Formula, Symmetry, System, expt., Functional, Remark, Result
calcium zirconium oxide (Ca2ZrO4), "Pbam, orthorhombic", -, -, r2SCAN+rVV10, -, bulk modulus 137 GPa
niobium phosphide (Nb3P), "P4_2/n, tetragonal", -, "band gap = 0 eV (Ti3P type (tP32), a metal, no gap)", r²SCAN, -, theoretical band gap 0.00 eV
strontium aluminum nitride (Sr3AlN3), "P6_3/m, hexagonal", -, -, Boltzmann equation in the hybrid HSE06, -, coherence (tunnelling) conductivity normalised to total κ_L at 300 K (HSE06 + BTE) 4.77 %; κ_L anisotropy (max/min) at 300 K from the HSE06 phonon BTE 1.69; lowest directional lattice thermal conductivity at 300 K from the Boltzmann transport equation with HSE06 3.89 W/m·K; HSE06 mean relative line width of the phonon modes at 300 K from the Peierls-Boltzmann equation 2.12 %; directionally averaged HSE06 κ_L at 300 K 4.8 W/m·K
holmium gallium sulfide (Ho4GaS3), "Pm-3m, cubic", "gap: HSE06, wavelength: 365, period: 100, width: 30, height: 150", -, "PBEsol, with independent particles", -, "n (film, λ = 365 nm) 2.07; imaginary part of the film's refractive index at 365 nm 1.49"
LaMg4Ag2 intermetallic, "P4_2/mnm, tetragonal", (310) surface, -, r²SCAN, -, electron work function 3.35 eV
neodymium tantalum oxide (NdTa3O9), "P2_1/m, monoclinic", -, -, DD-r2SCANH, 4f levels left out, theoretical band gap 5.51 eV
cerium titanium oxide (Ce5Ti2O12), "C2/m, monoclinic", -, -, r²SCAN, "without scattering by electrons or spins; metallic, and in good metals electrons carry most of the heat; the lattice part leaves out scattering by electrons, so may be too high", "r2SCAN phonon thermal conductivity in the a direction at 300 K from Boltzmann transport theory 4.56 W/m·K; component of the lattice thermal conductivity tensor along b at 300 K (DFT-r2SCAN, BTE) 5.36 W/m·K; c-axis phonon thermal conductivity κ_ph at T = 300 K (Boltzmann transport equation, r²SCAN meta-GGA) 4.22 W/m·K; isotope-pure κ_ph at T = 300 K, averaged over directions (BTE, r2SCAN) 4.75 W/m·K; highest principal lattice thermal conductivity (LTC) at 300 K from an r2SCAN phonon BTE calculation 5.36 W/m·K"
thallium gallium fluoride (Tl3GaF6), "Fm-3m, cubic", -, -, HSE06, -, theoretical direct band gap 4.13 eV